{"compound": "Zr2CoGe", "space_group": "P21/m", "system": "(010) surface, 11.2 Å film", "method": "DFT-r2SCAN", "mean density of states in a window of roughly ±0.2 eV centred on EF [states/eV per atom]": 0.798}
{"compound": "Ag4Cu (1 0 0)", "space_group": "I4/m, no. 87", "system": "9.5 Å thick film", "method": "r2SCAN+SOC", "remark": "doubtful", "mean density of states in a window of roughly ±0.2 eV centred on EF [states/eV per atom]": 0.259}
{"compound": "CoFe2 (1 1 0)", "space_group": "I4/mmm, no. 139", "system": "9.9 Å thick film", "method": "DFT-PBEsol", "mean density of states in a window of roughly ±0.2 eV centred on EF [states/eV per atom]": 0.714, "degree of spin polarisation around EF [%]": -49.33, "largest atomic spin magnetic moment [Bohr magnetons]": 2.781}
{"compound": "Ge2Hf2Pt", "space_group": "C2/m, no. 12", "method": "r2SCAN+SOC", "mean density of states in a window of roughly ±0.2 eV centred on EF [states/eV per atom]": 0.357}
{"compound": "Mo2ReS5Te", "space_group": "Cm, no. 8", "system": "nanosheet, 1-layer-thick film", "method": "rVV10", "mean density of states in a window of roughly ±0.2 eV centred on EF [states/eV per atom]": 0.495}
{"compound": "AgFeSc2", "space_group": "P4/mmm, no. 123", "method": "DFT-HSE06", "mean density of states in a window of roughly ±0.2 eV centred on EF [states/eV per atom]": 0.370, "average vF [10⁵ m/s]": 6.374}
{"compound": "L21 AlCo2Ta (1 1 0)", "system": "6.2 Å thick film", "method": "DFT-r2SCAN", "mean density of states in a window of roughly ±0.2 eV centred on EF [states/eV per atom]": 0.584, "degree of spin polarisation around EF [%]": -22.25, "largest atomic spin magnetic moment [Bohr magnetons]": 1.073}
{"compound": "Mg2Y2Cu", "space_group": "Ibam", "system": "(110) surface, 11.5 Å film", "method": "HSE12", "mean density of states in a window of roughly ±0.2 eV centred on EF [states/eV per atom]": 0.659}